At the r²SCAN level, the Si-site vacancy in the interface region of SiO2 on a 4H-SiC(1-100) substrate (5.5 Å into the 4H-SiC from interface 1, at a site bonded to 4 C) (remark: one site in one model; the defect moves or rebonds away from this site; the same calculation in HSE06 missed its lab check) shows an effective U for charge state +1 of 0.79 eV, an effective U for charge state 0 of -0.31 eV and an effective U for charge state -1 of 0.75 eV.